{"formula": "BiMg2O2(PO4)", "sg": "Cmcm", "case": "(110) surface, ending in MgO over 2 O", "xc": "r2SCAN meta-GGA", "outer atoms move out from slab middle (O) [Å]": 0.34, "outer atoms move out from slab middle (Mg) [Å]": -0.18}
{"formula": "Ag₂SnTe₃(110) surface", "sg": "Cmc2₁", "case": "top layer AgSnTe₂, then Ag₂Te₂", "xc": "r2SCAN+rVV10", "outer atoms move out from slab middle (Ag) [Å]": -0.81, "outer atoms move out from slab middle (Sn) [Å]": -0.71}
{"formula": "ThSiSe(103) surface", "sg": "I4/mmm", "case": "top layer half a plane of Si, then Se", "xc": "r2SCAN meta-GGA", "outer atoms move out from slab middle (Si) [Å]": -0.62}
{"formula": "Ca₅MgIn₄(110) surface", "sg": "P4/mmm", "case": "top layer Ca₅MgIn₄, then Ca₅MgIn₄", "xc": "r2SCAN meta-GGA", "outer atoms move out from slab middle (Mg) [Å]": -0.31, "outer atoms move out from slab middle (In) [Å]": -0.12}